Simulation summary

formula & space group & system & method & remark & result \\
\hline
hexagonal LaAl$_3$C$_3$ & P6$_3$/mmc, hexagonal & - & r²SCAN & - & density of states within about 0.4 eV of the Fermi level 0.117 states/eV per atom \\
monoclinic ordered Ga$_{0.75}$Al$_{0.25}$N & Cm, monoclinic & uniaxial strain ε = +3% along [001] & PBEsol & - & lattice constant a 11.68 Å; lattice constant b 3.137 Å; lattice constant c 5.641 Å; density 5.362 g/cm³; mean distance to the nearest neighbour 1.930 Å; shortest distance from Ga to its first shell of neighbours 1.944 Å \\
ReSSe & - & sheet & r²SCAN & doubtful & work function 4.4 eV \\
orthorhombic lithium ferrophosphate (LiFePO$_4$) & Pnma, orthorhombic & biaxially strained by +1.6% in the (100) plane & HSE03 & not the ground state & calculated band gap 3.8 eV \\
alpha-quartz silicon dioxide & P3$_2$21, trigonal & uniaxial strain ε = +2% along [1-100] & PBE & - & lowest optical phonon at the zone centre (negative if imaginary) 102.3 cm⁻¹ \\
hexagonal AlBNSb & P-6m2, hexagonal & - & LDA & doubtful & elastic constant C44 13.45 GPa; Poisson's ratio (Hill average) 0.249 \\
ω-titanium & - & - & PBE & - & lowest optical phonon at the zone centre (negative if imaginary) 135.3 cm⁻¹ \\
trigonal AlBAs$_2$ & P-3m1, trigonal & - & LDA & - & volume 17 Å³ per atom \\
tetragonal K$_2$HF & P4/mmm, tetragonal & biaxially strained by +3% in the (110) plane & WC & - & hole mass (harmonic mean over directions) 1.272 m_e \\
rhombohedral ordered ZrSi$_{1.5}$Ge$_{2.5}$ & R3m, rhombohedral & - & PBE & - & volume 24 Å³ per atom \\
trigonal ordered Zn$_{0.5}$Hg$_{0.5}$S$_{0.5}$Se$_{0.5}$ & P3m1, trigonal & external pressure of 0.5 GPa & HSE06@PBE & - & calculated band gap 1.2 eV \\
triclinic RbAgIn$_2$Br$_8$ & P-1, triclinic & external pressure of 1 GPa & PBE & - & volume 32 Å³ per atom \\
tetragonal Ru$_2$Cu$_2$Al & I4/mmm, tetragonal & - & PBE & - & density of states within about 0.2 eV of the Fermi level 1.073 states/eV per atom \\
orthorhombic WVMo$_2$O$_8$ & Pmmm, orthorhombic & - & r²SCAN & doubtful: it includes the strain energy of another functional's geometry & energy of formation -2.2 eV per atom \\
rhombohedral ordered Zn$_3$Sb$_{1.5}$As$_{0.5}$ & R-3m, rhombohedral & - & PET-MAD-S 1.6 (machine-learned potential) & without LO-TO splitting & top optical phonon 190 cm⁻¹ \\
monoclinic ordered PbSn$_2$S$_{1.5}$Se$_{1.5}$ & Pm, monoclinic & - & PET-OMat-S (machine-learned potential) & - & volume 27 Å³ per atom \\